| Compound | Theory | d(Mo-P) to the leaving ligand in the reactant [angstrom] | Wiberg-Mayer bond order to the leaving group (total) | Relaxed stretching force constant of the bond being broken [N/m] | Q$_{Bader}$(L), L = leaving ligand, reactant geometry [e] | Bond snapping energy (electronic, unrelaxed fragments) [kJ mol⁻¹] |
|---|---|---|---|---|---|---|
| gas-phase reaction Mo(CO)5(PH3) → Mo(CO)5 + PH3 | PBE0-D3(BJ) | 2.482 | 0.48 | 124 | 0.08 | 163 |